Calculated properties

With ωB97M-V//r2SCAN+rVV10, we obtain for the reaction WCl4* + H2 → WHCl3* + HCl on amorphous HfO2 with 6.7 OH per nm², carrying the product of WCl5 → WCl4* + Cl* (1.19 nm² cell) (remark: not checked against measurements; one patch of a glass that a learned potential made) an activation energy Ea referenced to the adsorbed state of 1.43 eV, a transition-state energy relative to the separated reactants of 1.36 eV, a reaction energy with the products still adsorbed, referenced to the separated reactants of 0.91 eV, an energy of the separated products relative to the separated reactants of 1.31 eV and an energy of desorption of the volatile product of 0.39 eV.
Calculations on the reaction Ru(tmm)(CO)3 → Ru(tmm)(CO)2* + CO* (Ru(tmm)(CO)3 = tricarbonyl(trimethylenemethane)ruthenium) at a full inhibitor layer of FC6H4NH2 (bound by FC6H4NH2 → C6H5NF* + ½ H2; 2.5 per nm²) on bare Ru(0001) (1.57 nm² cell, gas at 10 Pa) with transition-state theory on r2SCAN+rVV10 (remark: not checked against measurements; from a constrained structure, not a true saddle; the inhibitors move aside, over an unknown barrier; the top may be a constrained point on the way into the layer; with estimated vibrations) yield a log10 of net reaction events per site per second at 150 °C, disregarding competing reactions of -17.1, a log10 of net reaction events per site per second at 250 °C, disregarding competing reactions of -14.2 and a log10 of net reaction events per site per second at 350 °C, disregarding competing reactions of -12.1.
With transition-state theory on optB88-vdW//r2SCAN+rVV10, we obtain for the reaction AlCl3 → AlCl2* + Cl* at a full inhibitor layer of aniline (bound by aniline → C6H6N* + ½ H2; 2.7 per nm²), less one molecule per cell, on pristine W(110) (1.48 nm² cell, gas at 10 Pa) (remark: not checked against measurements; the product can fall back, so it assumes a further step that takes 1 s; with estimated vibrations) a log10 of net reaction events per site per second at 150 °C, disregarding competing reactions of -0.9, a log10 of net reaction events per site per second at 250 °C, disregarding competing reactions of -0.7 and a log10 of net reaction events per site per second at 350 °C, disregarding competing reactions of -0.6.
Calculations on the reaction Mo(cht)(CO)3 → Mo(cht)(CO)2* + CO (Mo(cht)(CO)3 = tricarbonyl(cycloheptatriene)molybdenum) on a-WO₃ with 4.1 OH/nm² (W native oxide model) (1.46 nm² cell, gas at 10 Pa) with transition-state theory on HSE06-D3(BJ)//r2SCAN+rVV10 (remark: r2SCAN+rVV10 missed its lab check on sticking probabilities; a structure isn't fully relaxed; one patch of a glass that a learned potential made; the path was followed in a higher electronic state) yield a log10 of net reaction events per site per second at 150 °C, disregarding competing reactions of -11.3, a log10 of net reaction events per site per second at 250 °C, disregarding competing reactions of -9.2, a log10 of net reaction events per site per second at 350 °C, disregarding competing reactions of -7.8 and a log10 of net reaction events per site per second at 450 °C, disregarding competing reactions of -6.8.
Calculations on the reaction O-H* + Mn(iPr-amd)2 → O-Mn(iPr-amd)* + HiPr-amd (Mn(iPr-amd)2 = bis(N,N'-diisopropylacetamidinato)manganese) on amorphous SiO2 with 4.1 OH per nm² (1.45 nm² cell, gas at 10 Pa) with transition-state theory on HSE06-D3(BJ)//r2SCAN+rVV10 (remark: not checked against measurements; an upper limit; one patch of a glass that a learned potential made; the slab has a lower form) yield an Ea for desorption of the gaseous product (Arrhenius, 250 °C) of 1.77 eV and a lg(k_des/s⁻¹) for gaseous product desorption, T = 250 °C of 2.8.
Calculations on the reaction C2H5* + H2 → C2H6 + H* at a full inhibitor layer of iodoethane (bound by EtI → C2H5* + I*; 1.7 per nm²) on clean TiN(100) (1.78 nm² cell) with r2SCAN+rVV10 yield a H–C separation at the saddle point for the bond that forms of 1.51 Å, an interatomic H–H distance at the TS for a bond that breaks of 0.95 Å, a dTS(C–Ti) of the bond cleaved in the reaction of 2.32 Å, a lower bound on the saddle-point imaginary frequency of 984 cm⁻¹ and a ΔZPE‡ relative to the separated reactants of 0.11 eV.
With transition-state theory on rev-vdW-DF2//r2SCAN+rVV10, we obtain for the reaction Hf(NMe2)4 → C8H23HfN4* + H* (by C-H scission; Hf(NMe2)4 = tetrakis(dimethylamido)hafnium) at a full inhibitor layer of butanal (bound by butanal → C4H7O* + H*; 3.8 per nm²), less one molecule per cell, on bare C54 TiSi₂(001) surface (1.57 nm² cell, gas at 10 Pa) (remark: not checked against measurements; a product has no bond to the surface, and might desorb; the inhibitors move aside, over an unknown barrier; the slab has a lower form; with estimated vibrations) a log10 of the reverse rate constant in s⁻¹ at 250 °C of 12.5.
With r2SCAN+rVV10, we obtain for the reaction MoCl5 → MoCl4(Cl)* + Cl* (in which the surface's Si-Cl bond parts, with what it took from the surface in brackets) on β-Si₃N₄(0001) (surface coverage per nm²: 6.0 Cl, 6.0 NH) (1.50 nm² cell) a Cl–Si bond length of the newly formed bond in the product of 2.07 Å.
With transition-state theory on rev-vdW-DF2//r2SCAN+rVV10, we obtain for the reaction [C2H4S2]H* + HfCl4 → [C2H4S2]HfCl3* + HCl at a full inhibitor layer of 1,2-ethanedithiol (bound by ethanedithiol → C2H5S2* + ½ H2; 6.1 per nm²), less one molecule per cell, on pristine Cu(111) (1.48 nm² cell, gas at 10 Pa) (remark: not checked against measurements; from a constrained structure, not a true saddle; the products lie above the transition state; the reference layer relaxed to a lower form; with estimated vibrations) an Arrhenius activation energy referenced to the adsorbed state at 250 °C of 0.90 eV, a log10 of the first-order rate constant for reaction of the adsorbed species, in s⁻¹, at 250 °C of 4.4 and a log10 of the reaction probability at 250 °C of -4.7.
Calculations on the reaction Ru(PhEt)(Et-chd) → Ru(PhEt)* + Et-chd (Ru(PhEt)(Et-chd) = (1-ethyl-1,4-cyclohexadiene)(ethylbenzene)ruthenium) on amorphous Al2O3 with 7.2 F per nm² (1.11 nm² cell, gas at 10 Pa) with transition-state theory on HSE06-D3(BJ)//r2SCAN+rVV10 (remark: r2SCAN+rVV10 missed its lab check on sticking probabilities; a higher saddle may lie on the way; a lower path may exist; crowded by its periodic images; one patch of a glass that a learned potential made; the saddle may be that of another motion; the slab has a lower form) yield an Arrhenius activation energy referenced to the adsorbed state at 250 °C of 2.24 eV, a log10 of the first-order rate constant for reaction of the adsorbed species, in s⁻¹, at 250 °C of -6.0, a log10 of the reverse rate constant in s⁻¹ at 250 °C of 9.1 and a log10 of the reaction probability at 250 °C of -11.0.
Calculations on the reaction Mo(cht)(CO)2* + H2 → MoH(CO)2(cht·H)* (with further changes of bonds) on amorphous Ta₂O₅ (4.7 OH·nm⁻²) following chemisorption of Mo(cht)(CO)₃ as Mo(cht)(CO)₂* + CO (1.27 nm² cell, gas at 10 Pa) with transition-state theory on optB88-vdW//r2SCAN+rVV10 (remark: not checked against measurements; a higher saddle may lie on the way; one patch of a glass that a learned potential made; other bonds change too; the product can fall back, so it assumes a further step that takes 1 s; the slab has a lower form) yield a log10 of net reaction events per site per second at 150 °C, disregarding competing reactions of -19.4, a log10 of net reaction events per site per second at 250 °C, disregarding competing reactions of -17.8, a log10 of net reaction events per site per second at 350 °C, disregarding competing reactions of -16.7 and a log10 of net reaction events per site per second at 450 °C, disregarding competing reactions of -15.9.